Computed values

1. FrPbCO3F (P-6m2), (11-20) surface, 5.4 Å film: HSE06 electron affinity 1.20 eV
2. NiCoRu2Ge4 (Cm, #8): GGA-PBEsol lowest optical phonon at the zone centre (negative if imaginary) 97.18 cm⁻¹